Computed values

Ag2AuZn3 in R-3m
functional: MACE-MPA-0 (machine-learned potential)
incompressibility: 88 GPa

trigonal Rh₂In₃ in P-3m1
functional: MACE-MPA-0 (machine-learned potential)
elastic stiffness constant C44: 42.13 GPa
ν (Hill average): 0.301
aggregate compressional wave velocity VP: 4.119 km/s
transverse acoustic velocity vT in polycrystalline form: 2.197 km/s
elastic Debye temperature θD: 269.5 K

Hf2SnC MAX phase in P63/mmc
functional: LDA
calculated energy band gap: 0.00 eV

rhombohedral Pb₃Sn₂S₄Se in R3m, +0.8% biaxial strain in the (0001) plane
functional: LDA
cell volume per atom: 24.5 Å^3/atom

tetragonal MgAl₂GeN₄ in I-42m
functional: vdW-DF-cx
formation energy per atom: -1.23 eV per atom

tetragonal MgFePt₂ in P4/mmm
functional: rVV10
incompressibility: 151 GPa

trigonal CdHgZn₂Se₄ in P3m1, at 6 GPa
functional: r²SCAN
remark: without LO-TO splitting
highest phonon wavenumber at q = 0 (without LO–TO splitting): 255 cm-1

luzonite-type In₀.₂₅Ga₀.₇₅P in P-43m
functional: WC
calculated energy band gap: 1.10 eV

WRh in P4/mmm
functional: LDA
electronic density of states near the Fermi level (within about 0.2 eV): 0.475 states/eV per atom
average vF: 7.521 10⁵ m/s

orthorhombic In₃Ga₂AlSb₆ in C222
functional: GGA-PBEsol
formation energy per atom: -0.09 eV per atom

monoclinic Cu₂ZnSiSSe₃ in Cm
functional: HSE
formation energy per atom: -0.58 eV per atom

2H-tantalum(IV) sulfide, +3% biaxial strain in the (0001) plane, other dimensions held
functional: rSCAN
electronic density of states near the Fermi level (within about 0.2 eV): 0.863 states/eV per atom

tetragonal TiWV₂Ge₂ in P4mm
functional: r²SCAN
crystallographic density Dx: 9.074 g/cm3
average nearest-neighbor distance: 2.552 Å
lattice constant a: 3.539 Å
unit cell dimension c: 6.995 Å
average of the 5 shortest interatomic distances from the Ti site: 2.599 Å

orthorhombic Y₂CoNiIn₄ in Amm2
functional: PET-OMat-S (machine-learned potential)
formation energy per atom: -0.39 eV per atom

RbLiMgTe2 in I-4m2
functional: PBEsol+D3(BJ)
remark: doubtful: it includes the strain energy of another functional's geometry
formation energy per atom: -1.01 eV per atom

orthorhombic ScPd₂ in Fddd
functional: BEEF-vdW
cell volume per atom: 17.2 Å^3/atom

Pb4SSe2Te in P4/mmm, +1% biaxial strain in the (001) plane, other dimensions held
functional: r²SCAN
remark: without LO-TO splitting
highest phonon wavenumber at q = 0 (without LO–TO splitting): 180 cm-1

tetragonal Ta₃W₂ in I4/mmm
functional: r²SCAN
lattice constant a: 3.239 Å
unit cell dimension c: 16.23 Å
crystallographic density Dx: 17.76 g/cm3
average nearest-neighbor distance: 2.779 Å

tetragonal Mg₄PdTl in I422
functional: LDA
remark: without LO-TO splitting
highest phonon wavenumber at q = 0 (without LO–TO splitting): 266 cm-1

rhombohedral Ga₃AlBP₅ in R3m, -0.75% uniaxial strain along [11-20]
functional: PET-MAD-S 1.6+D3(BJ) (machine-learned potential)
remark: without LO-TO splitting
highest phonon wavenumber at q = 0 (without LO–TO splitting): 710 cm-1

tetragonal Y₃ScAu₄ in P4/mmm
functional: r²SCAN+SOC
cell volume per atom: 21.9 Å^3/atom

Sr2SnO2Se2 in C2/m
functional: r²SCAN+D3(BJ)-ATM
directional harmonic mean hole mass ⟨1/mh*⟩⁻¹: 0.907 m_e

w-boron arsenide, -4.5% uniaxial strain along [0001]
functional: PBEsol on HSE06 bands + SOC
orientation-averaged electron mobility at 300 K: 645.7 cm2/V·s
electron mobility along the stress direction at 300 K: 218.9 cm2/V·s
average μe perpendicular to the stress direction at T = 300 K: 859.1 cm2/V·s

fluorite-type strontium chloride in Fm-3m
functional: GGA-PBEsol
formation energy per atom: -2.58 eV per atom
measured: formation enthalpy = -829 kJ/mol (298 K)